1. wurtzite GaN (P6_3mc), Rh atom occupying a Ga lattice site, q = +2, defect density 1×10²⁰ cm⁻³, without phonon-carrier scattering: r²SCAN + T-matrix and Boltzmann transport (remark: this method missed its lab check on dopants that give free carriers) mean phonon-defect scattering rate from the mass change alone (1 THz) 0.011 ns⁻¹, mean phonon-defect scattering rate from the mass change alone (1.5 THz) 0.059 ns⁻¹, mean phonon-defect scattering rate from the mass change alone (2 THz) 0.21 ns⁻¹, mean phonon-defect scattering rate from the mass change alone (3 THz) 1.8 ns⁻¹, mean phonon-defect scattering rate from the mass change alone (4 THz) 15 ns⁻¹, mean phonon-defect scattering rate from the mass change alone (6 THz) 14 ns⁻¹
2. am-InGaZnO4, O atom (bonded to 3 In at 2.07 to 2.26 Å), defect-free quenched configuration #7: r2SCAN (remark: such values missed their lab check; a learned potential made the glass) quadrupole coupling C_Q of ¹⁷O 5.36 MHz, field-gradient asymmetry η 0.43
3. RuAl (Pm-3m), free-standing (110) slab, 2.95 nm thick,, thickness: 14 atomic layers, adsorbate: O (ordered, top side only), coverage: 7.9 atoms/nm²: r2SCAN (remark: magnetic here, unlike the bulk, perhaps spuriously; functionals differ widely on its moments) largest atomic magnetic moment 0.55 μB, lowest atomic magnetic moment (negative if opposed to the largest) -0.07 μB, net sum of the atomic magnetic moments (per 29-atom cell) 1.26 μB
4. gas-phase dissociative ionization e⁻ + GeH(OMe)3 → GeH(OMe)2 + OCH3⁺ (rearranged) + 2 e⁻: r²SCAN-D4//ωB97X-D3(BJ) (remark: not checked against measurements) thermochemical threshold energy at 0 K 11.01 eV
5. the gas-phase reaction Hf(CH3)2Cp2 + Si(OH)2(OSiH3)2 → Hf(OSi(OH)(OSiH3)2)(CH3)2Cp + CpH, second reactant: a molecular model of a geminal silanol; surface modeled: silica: ωB97X-D3(BJ) Hf-O distance (new bond in the first product) 1.97 Å, Hf-O Mayer bond order (new bond in the first product) 0.89, Hirshfeld charge on the Hf in the first product 0.69 e, H-C distance (new bond in the second product) 1.11 Å, H-C Mayer bond order (new bond in the second product) 0.92
6. the gas-phase reaction SiH3OCH(CH3)2 → CH3C(CH3)O + SiH4: CCSD(T)//PBE0-D3(BJ) (remark: not checked against measurements) reaction enthalpy at 298 K 134.1 kJ/mol
7. Cu(111) (clean surface), reaction Si(nBu)(OH)3 → Si(nBu)(OH)2* + OH* (Si(nBu)(OH)3 = butyltrihydroxysilane), 0.88 nm² of surface per supercell: rev-vdW-DF2//r²SCAN+rVV10 (remark: r2SCAN+rVV10 missed its lab check on barriers) transition-state energy (relative to the separated reactants) 0.55 eV
8. Y adatom on a freestanding h-BN monolayer: r²SCAN+rVV10 (remark: the electrons may not be bound; such values missed their lab check) transition level above valence band (0/-1) 4.81 eV, transition level relative to the vacuum level (0/-1) -1.23 eV
9. p(2×1)-O/Mo(110) (0.5 ML, threefold hollow), C atom (in C6H13S; bonded to 2 H and 2 C; C-C 1.52 Å; one of 3 alike) of reacted HexSH (split into C6H13S (on Mo) and H (on Mo)), adsorbed at a surface density of 0.89 × 10¹⁴ per cm²: r²SCAN ΔSCF on r²SCAN+rVV10 geometries (remark: its lab check passed, but had no case like this; other products may be lower) core-level C 1s binding energy (from the Fermi level, calibrated to one measured line) 284.31 eV
10. initially clean Si(100)-p(2×2) (asymmetric dimers) with 6.8 HCl/nm² added, recoil ejection of SiCl3 from the surface, whole SiCl3 group kicked along the outward surface normal, 1 Si–Si bond to the surface, group's Si atom 1.03 Å below the topmost atom, 1.18 nm² cell, 0 K: r²SCAN molecular dynamics (remark: this method missed its lab check on differences between elements' cohesive energies; the threshold for a recoil of one of its atoms alone could be quite different) threshold recoil energy 4.29 eV, ratio of the threshold recoil energy to the frozen-atom removal energy 1.48
11. α-quartz SiO2(0001) with 9.7 geminal silanols per nm², etch step (*O)2SiF2 + CH2F2(g) → (*O)SiF3 + *OCH2F (CH2F2 breaking the Si-O back bond), 1.44 nm² cell: HSE06-D3(BJ)//r²SCAN+rVV10 with a CCSD(T) cluster correction (remark: not checked against measurements) adsorption energy before reaction (negative if bound) -0.33 eV, reaction energy (from the separated reactants to the product) 1.48 eV
12. dissociation of adsorbed CH3CCH into CH3CC* and H* on Si-terminated NiSi2(111): RPBE//rev-vdW-DF2 (remark: not checked against measurements) reaction energy (each species adsorbed separately) 0.59 eV
13. a free-standing (211) film of 5 cation layers cut from antipolar orthorhombic (Pbca) HfO2, indexed on a 10.0 × 5.2 × 5.0 Å cell, in-plane lattice relaxed, with areas as cut, bare: r²SCAN+rVV10 (remark: not checked against measurements) spacing between cation layers 1 and 2 (counted from the surface, mean of both faces) 2.975 Å, spacing between cation layers 2 and 3 (counted from the surface, mean of both faces) 2.967 Å
14. bixbyite In2O3 (Ia-3), N migration by the interstitial mechanism, path: the lowest for long-range travel, charge +3: HSE06 (remark: not checked against measurements) migration barrier 0.99 eV
15. (Be, O)-codoped rock-salt GaN with 8.33% of the cations replaced by Be and 8.33% of the anions by O, zero pressure, one Ga44Be4N44O4 SQS: r²SCAN+rVV10 (remark: the same calculation in HSE06 missed its lab check) computed band gap (counting any defect levels) 1.44 eV
16. amorphous phase of In-Ga-Zn-O with 3:1:1 cation stoichiometry, O atom (neighbours Ga at 1.89 Å (which has 5 O), In at 2.03 Å (4 O), In at 2.17 Å (5 O); 2.61 Å from the defect) at an O vacancy (charge +2; the missing O was bonded to 4 In; nearest metals In at 2.4 Å, Ga at 2.4 Å, In at 2.6 Å, In at 2.7 Å and In at 2.7 Å): HSE06 on r²SCAN geometries (remark: such values missed their lab check; a learned potential made the glass; the structure isn't a minimum in HSE06) quadrupole coupling C_Q of ¹⁷O 6.63 MHz, field-gradient asymmetry η 0.36
17. transition state 1 of the Ga(OH)2(H2O)-PH2 + OH⁻ reaction in water (Ga–P scission, cluster model of GaP), 4 further explicit waters, etchant at 1 mol/L, hydrolysis; at this point: Ga-O forms and Ga-P breaks: ωB97M-V/SMD//B3LYP-D4 (remark: the vibrations don't confirm a saddle) Ga-P Wiberg bond order (bond to the leaving group) 0.10, intrinsic atomic orbital charge on the central Ga 1.32 e, intrinsic atomic orbital charge on the leaving P -0.73 e, Ga-O Wiberg bond order (forming bond) 0.45
18. corundum (Al2O3), H atom occupying an O lattice site: DD-RSH-CAM distance from the H atom to its nearest neighbour, Al (charge +1) 1.92 Å, displacement of the H atom from the lattice site (charge +1) 0.13 Å, distance from the H atom to its nearest neighbour, Al (charge 0) 1.64 Å, displacement of the H atom from the lattice site (charge 0) 0.42 Å, distance from the H atom to its nearest neighbour, Al (charge -1) 1.61 Å, displacement of the H atom from the lattice site (charge -1) 1.79 Å
19. sinoite (Si2N2O), O–H defect pair (O_{N}–H_{i}), charge +1, spin 1/2, about C1 symmetry, nucleus: Si with 1 O at 1.62 Å and 3 N at 1.72 to 1.73 Å, 2.85 Å from the atom with the most spin: PBEsol on HSE06 geometries (remark: this charge is never the stable one) net spin on the atom (in its Voronoi cell) 0.000 electrons
20. polar orthorhombic (Pca21) HfO2 with Ce on 6.25% of the cation sites, (001) film at +1% biaxial strain, one quasi-random Hf30Ce2O64 cell, single domain, axis 1 the long one and 3 along the polarization as counted from fluorite: LDA (remark: not checked against measurements) piezoelectric constant e33 -1.82 C/m², piezoelectric constant e31 -1.62 C/m², piezoelectric constant e32 -1.44 C/m², piezoelectric constant e15 -0.24 C/m², piezoelectric constant e24 0.64 C/m²
21. polar o-HfO2 with 75% of the cations replaced by Zr, zero stress, single Zr24Hf8O64 SQS, single domain, axis 1 ∥ long axis, axis 3 ∥ P (fluorite reference): PBEsol (remark: not checked against measurements) piezoelectric constant d33 -2.4 pm/V, piezoelectric constant d31 -2.3 pm/V, piezoelectric constant d32 -2.7 pm/V, piezoelectric constant d15 -2.9 pm/V, piezoelectric constant d24 9.0 pm/V, piezoelectric constant d33,f of a clamped film (along c) -4.05 pm/V
22. reaction IrF6(gas) + 3/2 SiH4(gas) ⟶ Ir(solid) + 3/2 SiF4(gas) + 3 H2(gas): rev-vdW-DF2 (remark: this method missed its lab check, putting depositions too far uphill) electronic reaction energy -13.72 eV, reaction free energy with each gas at 1 bar (200 °C) -14.79 eV, reaction free energy with each gas at 1 bar (300 °C) -15.00 eV, reaction free energy with each gas at 1 bar (400 °C) -15.21 eV
23. W(110) (clean surface), reaction Ru(EtCp)2 → Ru(EtCp)* + EtCp* (Ru(EtCp)2 = bis(ethylcyclopentadienyl)ruthenium) at a full inhibitor layer of bis(dimethylamino)dimethylsilane (bound by SiMe2(NMe2)2 → SiC4H12N* + C2H6N*; 1.3 per nm²), 1.48 nm² of surface per supercell: rev-vdW-DF2//r²SCAN+rVV10 (remark: not checked against measurements; from a constrained structure, not a true saddle; the inhibitors move aside, over an unknown barrier) transition-state energy (relative to the separated reactants) 2.12 eV, activation barrier (from the adsorbed state) 2.75 eV, shift of the transition-state energy by the inhibitor (inhibited less uninhibited surface, each at its best site) 5.00 eV
24. gaseous CoCp2: ωB97X-D3(BJ) dipole moment 0.00 D